First-principles data

Compound & Symmetry & System & Method & Remark & Result \\
\hline
RbGaPH (11-20) & P3m1, No. 156 & 3.9 Å film & HISS & - & electron affinity 1.13 eV \\
Au3Ag2Sn2 & C2/m & (100) surface, 9.9 Å film & TASK & - & work function 4.04 eV \\
D019 MoCo3 & P63/mmc & (0001) surface, 8.1 Å film & DFT-PBEsol & - & net moment 0.33 μB per atom \\
PdAl & P213 & Ge substituting for Pd, 1 in 16 & rVV10 & - & density of states within about 0.4 eV of the Fermi level 0.218 states/eV per atom \\
Ta$_5$Mo$_4$Ni (110) & P4/mmm, No. 123 & 9.0 Å film & DFT-PBEsol & - & surface energy 2.82 J/m² \\
Co2Pd2Ni & R3m & (11-20) surface, 7.8 Å film & hybrid DFT (HSE06) & doubtful: the run may have ended in a false, metastable or unconverged electronic or spin state & net moment 1.10 μB per atom \\
Rb2PbSnF6 & R3 & - & MS-PBEl & - & theoretical widest gap near the Fermi level 3.938 eV; theoretical gap between filled and empty levels 3.938 eV \\
LiCaMgSiN$_3$ & C2/m, No. 12 & - & DFT-PBEsol & - & shear modulus (Hill average) 64.13 GPa; Young's modulus (Hill average) 160.2 GPa; Poisson's ratio (Hill average) 0.249; longitudinal speed of sound in a polycrystal 8.120 km/s; transverse speed of sound in a polycrystal 4.694 km/s; elastic Debye temperature 686.8 K \\